Within PBEsol, intermetallic ZrNbMoCu (No. 216) is found to have a bulk modulus B of 174 GPa. Within SevenNet-l3i5 (machine-learned potential), Li$_{2}$SiTe$_{3}$ (No. 9) is found to have a bulk modulus B of 21 GPa. Within PET-MAD-S 1.6 (machine-learned potential), ZrTa2NbB4 (Pmm2) is found to have a bulk modulus B of 223 GPa. LiCuIn2Te3Se (Cm) was studied in PET-OMat-S (machine-learned potential), where its bulk modulus B equals 34 GPa.